* Ni₃Y₂Ge (R-3m): r2SCAN meta-GGA real part ε1 of the complex permittivity for 633 nm light -5.3, imaginary part of the dielectric function at 633 nm 14
* Cu2AlSeS2 (Cc): r2SCAN meta-GGA Cu 3d projected DOS at the Fermi level (states/eV per Cu atom) 0.68, Al 3p projected DOS at the Fermi level (states/eV per Al atom) 0.046, Se 4p projected DOS at the Fermi level (states/eV per Se atom) 0.81, S 3p projected DOS at the Fermi level (states/eV per S atom) 0.43
* Ra₂Si₅N₈ (Pmn2₁): r2SCAN meta-GGA theoretical lowest direct bandgap 3.70 eV, theoretical electronic band gap Eg with SOC included 3.67 eV
* VMg₃₀BiO₃₂ (P4/mmm): r2SCAN+U number of electrons in occupied 6s states per Bi atom 1.8, barycentre of the filled part of the Bi 6s band referenced to the valence band edge Ev -11.47 eV, number of electrons in occupied 6p states per Bi atom 2.0, barycentre of the filled part of the Bi 6p band referenced to the valence band edge Ev -6.35 eV, number of electrons in occupied 3d states per V atom 3.6, barycentre of the filled part of the V 3d band referenced to the valence band edge Ev -3.14 eV
* MgHfZr2N (P4/mmm): r2SCAN meta-GGA average Bader volume per Mg atom 6.5 Å3, average Bader volume per Hf atom 25.6 Å3, average Bader volume per Zr atom 22.7 Å3, average Bader volume per N atom 13.6 Å3
* Sn₂GaFe₃ (P6/mmm): r2SCAN meta-GGA electric field gradient Vzz at Fe 4.86 ×10²¹ V/m², Fe quadrupolar asymmetry parameter ηQ 0.94, electric field gradient Vzz at Ga 20.7 ×10²¹ V/m², Ga quadrupolar asymmetry parameter ηQ 0.00, modulus of the gallium nuclear quadrupole coupling e²Qq/h 85.5 MHz, highest zero-field quadrupole resonance frequency of the Ga nuclei 42.7 MHz
* PdNi₂ (Fd-3m): r2SCAN meta-GGA absorption cross section per unit volume of a small sphere in water from 400 to 700 nm 14 μm²/μm³, absorption cross section per unit volume of a small sphere in water from 700 to 1350 nm 4.1 μm²/μm³
* MnCmO₃ (Pnma): r2SCAN+U shifted to the HSE06 gap theoretical absorption onset relative to the band gap 0.83 eV, direct-transition absorption onset at α = 10 × 10⁴ cm⁻¹ 2.90 eV, coefficient of direct absorption for 589 nm light 0.022 per μm, ideal solar conversion efficiency of a 0.5 micron thick PV cell without phonon-assisted absorption 7.5 %